Computed values

SnIn2CaN4 (space group Pmn21), (110) slab
functional: the study of adsorption in HSE06 (starting from r²SCAN+rVV10's structures)
adsorption energy of O by HSE06: 1.84 eV
adsorption energy of S by HSE06: -0.55 eV
adsorption energy of O less that of S by HSE06: 2.39 eV

Sn2YGe (space group Cmcm), (041) slab
functional: the study of adsorption in HSE06 (starting from r²SCAN's structures)
adsorption energy of O by HSE06: -0.87 eV